Simulation summary

Calculations on tetragonal Ba2NiPtN (P4/mmm, #123) with DFT-r2SCAN yield an unscreened Drude plasma frequency ħω_p of 3.05 eV, a smallest principal value of unscreened ħω_p of 1.91 eV, a lowest plasmon energy ħω_pl of 9.09 eV, a total solar absorptance of an opaque surface of 57 %, a daylight transmittance of a 10 nm film of 41 % and a hyperbolic bandwidth of 0.00 eV.
With r2SCAN+U, we obtain for trigonal RbPuCl6 (P-31c, #163) a volume per atom of 34 Å^3/atom.
With DFT-r2SCAN, we obtain for monoclinic La4Ir4Ge3 (C2/c, #15) a formation energy from the elements of -0.9 eV atom⁻¹.
Calculations on Na2InAlF6 (R3) with r2SCAN shifted to the HSE06 gap yield a refractive index n (λ → ∞) of 1.56, an ε_inf of 2.43, a refractive index n (λ = 589 nm) of 1.59, a static electronic birefringence of 0.011, an optical birefringence at 589 nm of 0.020 and a ν_d of 24.